{"compound": "CuIn4", "space_group": "Im-3m", "method": "r2SCAN", "average volume per atom [Å^3/atom]": 24.2}
{"compound": "PtAgCuAl", "space_group": "Pmmm", "system": "+0.8% (001) biaxial strain", "method": "r2SCAN", "average volume per atom [Å^3/atom]": 14.5}
{"compound": "CdH12TeO9", "space_group": "R3", "system": "at 1.5 GPa", "method": "HSE06", "average volume per atom [Å^3/atom]": 9.3}
{"compound": "Ir2Rh3Ag", "space_group": "P3m1", "system": "-1.5% uniaxial deformation along [0001]", "method": "r2SCAN", "average volume per atom [Å^3/atom]": 14.4}
{"compound": "ZnAl2SnO6", "space_group": "R3", "system": "R3 configuration, 23% heteroatomic pairs", "method": "rigid-ion Morse (force field)", "average volume per atom [Å^3/atom]": 9.7}
{"compound": "WV4", "space_group": "I4/m", "method": "MACE-MPA-0 (machine-learned potential)", "average volume per atom [Å^3/atom]": 13.9}
{"compound": "Hg4SnSe2Te3", "space_group": "Imm2", "method": "r2SCAN", "average volume per atom [Å^3/atom]": 27.1}
{"compound": "TiSTe", "space_group": "P2/m", "method": "LDA", "average volume per atom [Å^3/atom]": 21.4}